| Crystal | Symmetry | Case | Functional | Remark | Total magnetic moment per cell [Bohr magnetons] | Largest single-site spin moment (m$_{max}$) [Bohr magnetons] |
|---|---|---|---|---|---|---|
| GaAlPAs | Pmm2 | neutral Ga vacancy (VGa), 32 atoms per supercell | DFT (PBEsol) | doubtful: the moment doesn't fit the electron count, so bands are partly filled on this k-mesh | 1.714 | 0.147 |